- CH3CHOH* on (CH3)3CN-precovered Mo(110), 2.9 (CH3)3CN nm⁻², simulation cell of 1.75 nm² in the surface plane: rev-vdW-DF2 d(O–H) in the adsorbate 0.98 Å